Calculated properties

dried amorphous SiO2, with strained, exposed Si and 1.4 free OH per nm², Cl atom (bonded to Mo; Cl-Mo 2.30 Å; one of 2 alike) of intact adsorbed MoOCl4, coverage 0.69 per nm² by r2SCAN ΔSCF on r2SCAN+rVV10 geometries (remark: not checked against measurements; one small patch, and a learned potential made the glass; the surface is metastable, as it has a lower form; at best metastable, as a reacted form is lower; less sure, as electrons probably drifted into a level that the hole pulls down) => Cl 2p3/2 BE shift (reference: Cl attached to Mo in MoOCl₄ vapor) -0.33 eV, Cl 2p3/2 BE shift due to final-state effects, referenced to Cl bound to Mo in MoOCl₄ vapor -0.87 eV
bare, unpassivated (1̄11) surface of the monoclinic polymorph of HfO₂, Cl atom (bonded to 2 Hf of the surface) of the adsorbed product of the step MoO2Cl2 → MoO2Cl* + Cl*, surface coverage 0.76 nm⁻² by r2SCAN ΔSCF on r2SCAN+rVV10 geometries (remark: not checked against measurements; the product may have lower forms) => Cl 2p3/2 BE shift (reference: Cl attached to Mo in MoO₂Cl₂ vapor) -3.08 eV, Cl 2p3/2 XPS shift due to initial-state effects, relative to Mo-bound Cl in MoO₂Cl₂ vapor -1.81 eV, Cl 2p3/2 BE shift due to final-state effects, referenced to Cl bound to Mo in MoO₂Cl₂ vapor -1.27 eV
amorphous Al₂O₃ surface at a coverage of 7.2 OH per nm², Cl atom (bonded to Si; accepting an H bond from O) of intact adsorbed SiH2Cl2, surface coverage 0.90 nm⁻² by HSE06 ΔSCF on r2SCAN+rVV10 geometries (remark: not checked against measurements; one small patch, and a learned potential made the glass; the surface is metastable, as it has a lower form; a bond of the surface opens) => Cl 2p3/2 BE shift (reference: Cl attached to Si in SiH₂Cl₂ vapor) -1.61 eV
Si(100)-(2×1), with one OH and one H on each dimer, and every OH on the same side of the row, Cl atom (in ClMoO2; bonded to Mo) of the adsorbed product of the step O-H* + MoO2Cl2 → O-MoO2Cl* + HCl, coverage 0.85 per nm² by HSE06 ΔSCF on r2SCAN+rVV10 geometries (remark: not checked against measurements; the product may have lower forms; less sure, as electrons probably drifted into a level that the hole pulls down) => Cl 2p3/2 BE shift (reference: Cl attached to Mo in MoO₂Cl₂ vapor) -2.45 eV